First-principles data

DD-PBE0 on HSE06 geometries predicts that a Cl–Nb defect pair (Cl_{O}–Nb_{Zr}) in m-ZrO₂ (charge 0, spin 1, on the O site with 3 Zr at a mean 2.09 Å, about C1 symmetry, nucleus: Zr with 6 O at 2.04 to 2.26 Å and 1 Cl at 2.62 Å, 3.6 Å from the atom with the most spin) (remark: hardly checked against measurements for such a metal; the isotropic part lacks core polarization) has a Zr-91 spin-dipolar hyperfine constant A_dip (A∥ = A_iso + 2A_dip) of -0.45 MHz.